First-principles data

calcite-type iron borate by r2SCAN+U → misfit strain for the best symmetry-preserving match to Co(0001) 6.7 %